At the r2SCAN with the gap of HSE06, with independent particles level, AgCuO2 (space group C2/m) (gap: HSE06, wavelength: 365, period: 100, width: 30, height: 150) shows an index of refraction of the film at 365 nm of 2.62 and an extinction coefficient κ of the film at a wavelength of 365 nm of 1.41.
At the DFT (r2SCAN) level, LuFeCoSi2 (space group I-4m2) shows a density of 8.18 g cm⁻³, an energy above the lowest-energy combination of other phases of 20 meV/atom, a cohesion energy of 5.25 eV/atom and a total DOS at the Fermi energy of 0.41 per eV per atom.
According to r2SCAN+rVV10, Hg3ZnAu8O16 (space group P-4) has a density of 11.71 g cm⁻³ and a cohesion energy of 3.25 eV/atom.
According to phonons alone in PBEsol, at 300 K, Ca2PtInGaAs3 (space group P3m1) has an electron mean free path at 300 K of 2.4 nm.
According to r2SCAN+U, Cd3MnO4 (space group Pmn2_1) has a density of 6.10 g cm⁻³, an energy above the lowest-energy combination of other phases of 65 meV/atom and a total DOS at the Fermi energy of 0.02 per eV per atom.
At the rev-vdW-DF2 level, BaMgSn (space group P4/nmm) shows a mean atomic volume of 32.6 Å³ per atom.
At the hybrid DFT (HSE06) level, SrLaZrTaO4N2 (space group P2_1) shows a calculated band gap of 3.05 eV.
According to Boltzmann equation in r2SCAN+rVV10, PbZrS3 (space group Pnma) (temperature: 300) has a Tr(κL)/3 at 300 K from DFT (r2SCAN) and the Boltzmann transport equation of 1.33 W/mK, a smallest principal value of the lattice thermal conductivity tensor at 300 K from the Boltzmann transport equation with r²SCAN of 1.27 W/mK, a ratio of maximum to minimum directional lattice thermal conductivity at 300 K from the Boltzmann transport equation with the r2SCAN functional of 1.11, an average relative linewidth ⟨Γ/ω⟩ at 300 K from the r2SCAN phonon Boltzmann equation of 5.20 % and a wave-like tunneling fraction of the lattice thermal conductivity at 300 K from the Boltzmann transport equation with r2SCAN of 28.70 %.
According to DFT (r2SCAN), Mg(BF4)2 (space group P-3m1) (remark: without LO-TO splitting) has a highest-frequency Γ mode without LO–TO splitting of 1241 cm^-1.
According to DFT (r2SCAN), LiCa2AlC2 (space group Ibam) has a density of 2.78 g cm⁻³, an energy above the lowest-energy combination of other phases of 242 meV/atom and a cohesion energy of 4.11 eV/atom.
At the r2SCAN+U level, NiMnO3 (space group R3c) shows a ΔHf of -1.58 eV/atom.
According to HSE06, with r2SCAN's spin-orbit correction, InGeAsS (space group R3m) (wavelength: 580, thickness: 500, diameter: 5, bias: 0, gap: HSE06, bands: semilocal) has a calculated energy gap of the photodiode's absorbing layer of 1.28 eV.